Simulation summary

DFT-r2SCAN gives IrRh2Sn4 (C2/m, #12) a colour CIELAB (L*) of 75, a colour CIELAB (a*) of 2, a colour CIELAB (b*) of 4 and a colour CIELAB (C*) of 5. DFT-r2SCAN predicts that B4GaTi3 (Pmmm, #47) has a plasma frequency of 3.02 eV, a rms Fermi velocity of 3.58 ×10⁵ m/s, a resistivity times mean free path of 20.2 ×10⁻¹⁶ Ω m², a lowest plasma frequency of 2.50 eV, a highest plasma frequency of 3.47 eV and a resistivity times mean free path along best axis of 15.5 ×10⁻¹⁶ Ω m². r2SCAN+rVV10 predicts that K3Rb3S4Te2 (P-62m, #189) has an electrons per atom (filled shells, Rb 4p) of 6.0, a band centre from the valence band top (filled shells, Rb 4p) of -11.26 eV, an electrons per atom (filled shells, K 3p) of 6.0, a band centre from the valence band top (filled shells, K 3p) of -13.59 eV, an electrons per atom (filled shells, Te 5s) of 1.8 and a band centre from the valence band top (filled shells, Te 5s) of -10.18 eV. DFT-r2SCAN gives AuCu8Se6 (R-3, #148) a mean interband ε2 from 800 to 2500 nm of 11. r2SCAN+rVV10 gives Ba2InLuSe5 (Cmc2_1, #36) a distance to the next valence band of 0.01 eV. r2SCAN+rVV10 predicts that C6H16Cl4N4Pt (P2_1/c, #14) has a hole mass (along b) of 4.4 m_e, a hole mass (at 9° from c) of 5.1 m_e and a hole mass (at 9° from the normal to the bc plane) of 9.4 m_e. DFT-r2SCAN predicts that CeSbOSe2 (P21/m) has a sizes of spin moments (with spin-orbit coupling, Ce) of 0.81 μB and a net spin moment (with spin-orbit coupling) of 0.86 μB per formula unit. r2SCAN+rVV10 shifted to the HSE06 gap gives C26H26F2O2Ti (C2, #5) a refractive index at 589 nm (at 44° from a) of 1.74, a refractive index at 589 nm (along b) of 1.78 and a refractive index at 589 nm (at 45° from c) of 1.90. r2SCAN+rVV10 gives NbNiSe3 (P2_1/m, #11) a mean interband ε2 from 800 to 2500 nm of 18. DFT-HSE06 predicts that Al4CaSe7 (Pmn2_1, #31) has a calculated band gap of 3.56 eV. DFT-r2SCAN gives As2Ru3Sc3Si (P-62m, #189) a quadrupole coupling size (As) of 70.0 MHz and a highest NQR line (As) of 35.0 MHz. DFT-r2SCAN predicts that CrFe3Mo2 (R-3m, #166) has a quadrupole coupling size (Cr) of 3.00 MHz, a highest NQR line (Cr) of 1.50 MHz, a field gradient Vzz (Fe) of -3.84 ×10²¹ V/m² and a field gradient's asymmetry (Fe) of 0.09.